crystal; space group; functional; remark; maximum zone-center phonon frequency (no LO-TO splitting) [cm⁻¹]
BaYPdNiO5; P4mm; PET-OMat-S (machine-learned potential); without LO-TO splitting; 559